First-principles data

- Ru(0001) (clean surface), reaction Ir(MeCp)(chd) → C12H14Ir* + H* (by C-H scission; Ir(MeCp)(chd) = (1,3-cyclohexadiene)(methylcyclopentadienyl)iridium), 1.01 nm² of surface per supercell: r²SCAN+rVV10 (remark: crowded by its periodic images) Bader charge of the reacting C atom at the transition state -0.28 e, Bader charge of the reacting H atom at the transition state -0.04 e
- W(110) (clean surface), reaction HfCp2Cl2 → C10H9Cl2Hf* + H* (by C-H scission; HfCp2Cl2 = dichlorobis(cyclopentadienyl)hafnium) at a full inhibitor layer of aniline (bound by aniline → C6H6N* + ½ H2; 2.7 per nm²), 1.48 nm² of surface per supercell: r²SCAN+rVV10 Bader charge of the reacting C atom at the transition state -0.41 e, Bader charge of the reacting H atom at the transition state -0.15 e
- Pt(111) (clean surface), reaction C6H17N2Si* + H2O → SiMe2(NMe2)2 + OH* at a full inhibitor layer of bis(dimethylamino)dimethylsilane (bound by SiMe2(NMe2)2 → SiC6H17N2* + ½ H2; 1.2 per nm²), 1.67 nm² of surface per supercell: r²SCAN+rVV10 Bader charge of the reacting C atom at the transition state -1.03 e, Bader charge of the reacting O atom at the transition state -1.05 e, Bader charge of the reacting H atom at the transition state 0.36 e
- amorphous WO3, OH coverage 4.1 nm⁻² (native WOx model), reaction O-[C6H11]* + MoO2Cl2 → O-MoOCl2(O[C6H11])* at a full inhibitor layer of 3-hexyne (bound by hexyne + H* → C6H11*; 2.7 per nm²), less one molecule per cell,, 1.46 nm² of surface per supercell: r²SCAN+rVV10 (remark: one patch of a glass that a learned potential made) Bader charge of the reacting C atom at the transition state 0.78 e, Bader charge of the reacting Mo atom at the transition state 2.62 e